* C3GeSi12 (No. 6): PBE (remark: doubtful: it includes the strain energy of another functional's geometry) energy of mixing from GeSi3 and CSi3 in the R3m structure 64.22 meV/atom